{"formula": "adsorbate-free TiN(100) versus a-Si3N4 with coverages of 4.3 NH2 nm⁻² and 4.3 NH nm⁻²", "case": "initial uptake of (2,4-dimethylpentadienyl)(ethylcyclopentadienyl)ruthenium after the inhibitor butanal (100 Pa; a layer with a one-molecule gap in each cell wherever it stays), precursor at 10 Pa", "xc": "transition-state theory on optB88-vdW//r2SCAN+rVV10 (no better than guessing on published processes)", "remark": "r2SCAN+rVV10 missed its lab check on sticking probabilities; first steps on ideal surfaces, not a film's selectivity; one patch of a glass that a learned potential made; the slab has a lower form; this approach missed its lab check on selectivity; uptake on Si3N4 may be too low; uptake on TiN(100) may be too low", "log₁₀ of the uptake-rate ratio of TiN(100) to Si3N4 at 250 °C": -31.8, "log₁₀ of the uptake-rate ratio of TiN(100) to Si3N4 at 350 °C": -27.7}